1. GaInO₄Zn (P2/m, no. 10), V_O–Si_Ga pair, host with row-type Ga–Zn order, defect in charge state +1 on the O site (neighbors: 2 Ga at 1.88–2.15 Å, 2 Zn at 1.97 Å): r2SCAN (remark: such values missed their lab check, which had only other elements) Ga 2p binding energy shift relative to defect-free bulk in the initial-state approximation (single atom 2.3 Å from the defect centre) 0.54 eV, Zn 2p binding energy shift relative to defect-free bulk in the initial-state approximation (single atom 2.3 Å from the defect centre) 1.24 eV, Zn 2p binding energy shift relative to defect-free bulk in the initial-state approximation (single atom 2.4 Å from the defect centre) 1.24 eV, initial-state Ga 2p core-level shift (CLS) in binding energy vs. pristine bulk, mean over 2 atoms 3.4 Å from the defect centre 0.58 eV
2. quartz (O₂Si) (P3₂21, no. 154), C_Si–C_O pair, charge +2, C1 symmetry, local vibrational mode: the 3rd highest of 4: RPBE at r2SCAN's lattice (remark: its lab check passed, but had no case like this) ν_harm 1403 1/cm
3. C at the coincidence interface of Ru(0001) with Ti(0001), one solute atom per 1.01 nm², matched at 16:13 surface cells, rotated by 13.9°, Ti strained by 2.2% and 2.2%: RPBE (remark: the same calculation in r2SCAN missed its lab check; an idealized interface, with no sites tried inside the Ti; a lower, rearranged form isn't counted; the conductor would break within itself first) effect of solute on work of separation, per solute atom, Rice-Wang (positive = cohesion-enhancing, negative = embrittling), Ti-side fracture surface carrying the solute -0.30 eV
4. SiGe:Al (F-43m, N_Al = 8.7×10²⁰ cm⁻³, 3.7% of Ge sites), periodically doped ordered alloy, neutral impurities, r2SCAN cell parameters from before doping, excluding SOC: TASK on r2SCAN geometries (remark: the same calculation in HSE06 missed its lab check) hole optical mass 0.308 m0, unscreened plasma frequency 1.97 eV
5. the reaction Zn(C2H5)F* → ZnF* + C2H5* on Mo(110): harmonic transition-state theory on RPBE//rev-vdW-DF2 log10 of the rate constant of the forward reaction in s⁻¹ at 200 °C 12.1, log10 of the rate constant of the forward reaction in s⁻¹ at 300 °C 12.2, log10 of the rate constant of the forward reaction in s⁻¹ at 400 °C 12.2, log10 of the reverse rate constant in s⁻¹ at 300 °C, per site at unit coverages 4.5, log10 of the fraction of gas-phase collisions with the surface that lead to reaction at 300 °C -0.6
6. V_O in a-In-Zn-O (In:Zn = 1:1), structure 5, 162 atoms per cell, EF = EC, μ = ½E(O₂): r2SCAN (remark: a learned potential made the glass; not checked against measurements; corrected for the glass's own relaxation) formation energy of the energetically most favourable site, charge +2 1.59 eV
7. interstitial F in amorphous In-Ga-Zn oxide (In:Ga:Zn = 1:4:1), at a site where it rests at charge -1 as a fluoride ion, with F bonded to Ga at 1.90 Å, Zn at 2.01 Å, Fermi level at the conduction band minimum, against ½F2: DD-PBE0 (remark: a learned potential made the glass; not checked against measurements; one site in one model) E_form, charge state -1 -3.85 eV
8. HfCl4 adsorbed on fluorinated monoclinic HfO2(-111), with 18.3 F per nm², coverage 0.76 per nm², intact: r2SCAN+rVV10 (remark: not checked against measurements; partly dissociated, with a bond stretched by over 18%; the surface is metastable, as it has a lower form; a bond of the surface opens) adsorption energy (negative if bound) -1.04 eV
9. amorphous TiO₂ with 4.1×10¹⁴ OH/cm², reaction O-[C6H11]* + MoO2Cl2 → O-MoOCl2(O[C6H11])* at a full inhibitor layer of 3-hexyne (bound by hexyne + H* → C6H11*; 2.7 per nm²), supercell area 1.46 nm², p_gas = 10 Pa: transition-state theory on HSE06-D3(BJ)//r2SCAN+rVV10 (remark: not checked against measurements; an unconfirmed saddle; one patch of a glass that a learned potential made; the product can fall back, so it assumes a further step that takes 1 s; with estimated vibrations) log10 of net reaction events per site per second at 250 °C, disregarding competing reactions -7.3, log10 of net reaction events per site per second at 400 °C, disregarding competing reactions -8.7, log10 of net reaction events per site per second at 550 °C, disregarding competing reactions -9.5
10. dissociation of adsorbed AlHCl₂ into adsorbed AlCl₂ and H on the Al/Ni-terminated NiAl(110) surface: rev-vdW-DF2 dTS(Al-H), breaking bond 2.46 Å, absolute value of the transition-state imaginary frequency, frozen slab 266 1/cm, q_Bader(ads) at the TS -0.07 e, ZPE correction to the forward barrier -0.05 eV
11. Si-O bond-breaking step in wet etching of SiO₂ (modeled by the Si(OH)₃-OSi(OH)F₂ cluster) by liquid water, neat H₂O, associative path, 3 added explicit H₂O: PBE0-D3(BJ)/SMD//B3LYP-D4 (remark: this method missed its lab check; the change with temperature is unreliable) base-10 logarithm of the per-bond Eyring rate (s⁻¹) in neat water at 80 °C 1.7, base-10 logarithm of the per-bond Eyring rate (s⁻¹) in neat water at 160 °C 1.9
12. Ru₅Si₃ (Pbam, no. 55), r²SCAN geometry, c < a < b setting: r2SCAN+SOC ballistic conductance per unit area across the (001) plane 0.607 ×10¹⁵ S/m², ballistic conductance per unit area across the (100) plane 0.345 ×10¹⁵ S/m², ballistic conductance per unit area across the (010) plane 0.333 ×10¹⁵ S/m², ballistic conductance per unit area across the (110) plane 0.339 ×10¹⁵ S/m², ballistic conductance per unit area across the (101) plane 0.539 ×10¹⁵ S/m², ballistic conductance per unit area across the (011) plane 0.581 ×10¹⁵ S/m²
13. gaseous Mg(NMe2)(OH), name: (dimethylamido)(hydroxo)magnesium: ωB97M-V without VV10//ωB97X-D3(BJ) magnitude of the dipole moment 0.44 D
14. clean Co(0001), bis(ethylcyclopentadienyl)ruthenium adsorbed, slab cell with a surface area of 0.84 nm²: transition-state theory on r2SCAN+rVV10 (remark: a lower, reacted state exists; crowded by its periodic images) activation energy of non-dissociative desorption at 250 °C (Arrhenius) 1.28 eV, log10 of the prefactor of molecular desorption in s⁻¹ at 250 °C 17.5, log10 of the rate coefficient for molecular desorption in s⁻¹ at 150 °C 2.3, log10 of the rate coefficient for molecular desorption in s⁻¹ at 250 °C 5.3, log10 of the rate coefficient for molecular desorption in s⁻¹ at 350 °C 7.2, log10 of the rate coefficient for molecular desorption in s⁻¹ at 450 °C 8.6
15. Al2O3 on Al0.25Ga0.75N(0001), O atom (bonded to 3 Al at 1.77 to 2.01 Å; 4.5 Å from the defect's centre; 5.1 Å into the amorphous Al2O3 from the interface at the N face (000-1) of Al0.25Ga0.75N) at an O vacancy (charge +2; 3.2 Å into the amorphous Al2O3 from the interface at the N face (000-1) of Al0.25Ga0.75N) in a stack: HSE06 ΔSCF (remark: atoms' shifts narrowly missed their lab check; one small model of the interface; the glass has partly ordered; includes a wider rearrangement of the stack; atoms move off their sites) O 1s chemical shift relative to the same atom in the absence of the defect 0.01 eV
16. B + Al system (two neutral atoms in free space), lowest electronic state found, head-on collision, vs. center-of-mass energy: scalar-relativistic LDA (remark: not checked against measurements) minimum approach distance at an energy of 1 eV 1.477 Å, minimum approach distance at an energy of 3 eV 1.393 Å, minimum approach distance at an energy of 10 eV 1.205 Å, minimum approach distance at an energy of 30 eV 0.924 Å, minimum approach distance at an energy of 100 eV 0.636 Å, minimum approach distance at an energy of 300 eV 0.4382 Å
17. polar Pca2₁ phase of Hf₀.₅Zr₀.₅O₂ with 6.25 cat.% Ba and 12.5 cat.% Ta, zero external stress, random alloy modelled by one Hf₁₃Zr₁₃Ta₄Ba₂O₆₄ SQS: LDA (remark: not checked against measurements) average high-frequency dielectric constant ε∞ 5.46
18. vitreous Si₂N₂O, reaction Si-O + HBr → Si-Br + H-O of one molecule with one Si-O bond, at one 1.63 Å bond selected for low transition-state and product energies, attacked Si coordinated by 3 O and 1 N, leaving O by 2 Si, Si–O–Si angle 120°: r2SCAN on r2SCAN+rVV10 geometries (remark: the same calculation in r2SCAN+rVV10 missed its lab check on reaction energies; a learned potential made the glass; the attacked bond doesn't fully break) energy of reaction from the separated gas molecule and glass, negative when energetically favored 0.27 eV
19. Al₃Zr (I4/mmm, no. 139), ZrAl3-type (D0_23), 0.2 at.% Al-rich: r2SCAN + dilute-defect thermodynamics (remark: this method missed its lab check on diffusion in compounds; a lower path may exist) Q_eff ∥ c (300 °C, Al antisite-vacancy pair, formation + migration) 5.03 eV, effective activation energy for divacancy-mediated diffusion along the c axis at 300 °C (formation + migration) 4.97 eV, c-axis effective activation energy for diffusion mediated by Al interstitials at 300 °C, E_f + Em 3.15 eV, c-axis effective activation energy for diffusion mediated by Zr interstitials at 300 °C, E_f + Em 9.79 eV
20. aqueous-phase ligand substitution step [Ru(H₂O)₆]²⁺ + C₆H₅N₃ ⇄ [Ru(C₆H₅N₃)(H₂O)₅]²⁺ + H₂O, ligand, in any protonation state: benzotriazole: PBE0-D3(BJ)/SMD//B3LYP-D4 with 12 explicit outer waters (remark: the same calculation in ωB97M-V/SMD missed its lab check; the method's mean absolute error on like measurements is 2.2 log units; a structure keeps a stray imaginary mode) lg K for complex formation at 25 °C 10.8
21. loss of H⁺ from [Ni(C₆H₅O₇)(H₂O)₃]⁻ to give [Ni(C₆H₅O₇)(OH)(H₂O)₂]²⁻ in aqueous solution, ligand, in any protonation state: citrate: PBE0-D3(BJ)/SMD//B3LYP-D4 with no outer waters and a literature proton hydration energy (remark: the same calculation in ωB97M-V/SMD missed its lab check; the method's mean absolute error on like measurements is 4.1 log units) ionisation constant pKa at 25 °C 16.1
22. V_O in a-In-Zn-O (In:Zn = 1:3), EF = E_CBM, μ = ½E(O₂): r2SCAN (remark: a learned potential made the glass; not checked against measurements) standard deviation over samples of the formation energy at the most stable site, charge +2 0.34 eV, standard deviation over samples of the formation energy at the most stable site, charge 0 0.32 eV
23. α-Al₂O₃ (0001) (hydroxylated, bridging OH: 15.3 nm⁻²), N atom (in C10H24MoN3; bonded to C and Mo; accepting an H bond from O; one of 2 alike) of the adsorbed product of the step O-H* + Mo(NtBu)2(NMe2)2 → O-Mo(NtBu)2(NMe2)* + HNMe2, surface coverage 0.73 nm⁻²: HSE06 ΔSCF on r2SCAN+rVV10 geometries (remark: not checked against measurements; the product may have lower forms) core-level N 1s binding-energy shift (relative to N bonded to C and Mo in gaseous Mo(NtBu)2(NMe2)2) -0.51 eV
24. the gas-phase reaction SiHCl3 → SiHCl2 + Cl: r2SCAN-D4//PBE0-D3(BJ) BDE_298 448.8 kJ/mol